{"compound": "cadmium hexafluorozirconate", "space_group": "No. 148", "method": "DFT-PBEsol", "remark": "doubtful", "cell volume per atom [Å³ per atom]": 18.6}
{"compound": "CoRhAg14", "space_group": "Cmmm", "method": "hybrid DFT (HSE06)", "mean density of states in a window of roughly ±0.4 eV centred on E_F [states/eV per atom]": 0.274, "spin polarization near E_F [%]": -1.50, "max. atomic spin moment m_s [μ_B]": 2.043}
{"compound": "ordered Sb2Se1.5Te1.5", "space_group": "No. 166", "method": "DFT (LDA)", "calculated VBM–CBM gap [eV]": 0.00, "experiment": "Sb2Se1.5Te1.5 (alloy): optical gap = 0.09 eV (optical properties)"}
{"compound": "MnNiGa2", "space_group": "No. 123", "method": "WC", "net spin moment [μB/atom]": 0.52}